Computed values

B_{i} in MgZr3N (magnesium zirconium nitride) (Pm-3m) was studied in r²SCAN, where its Eb of one added B atom equals 0.45 eV, its change in cell volume induced by one extra boron atom equals 7.5 Å3 and its total magnetic moment of the cell with one extra B atom relative to the pristine cell equals 0.00 Bohr magnetons.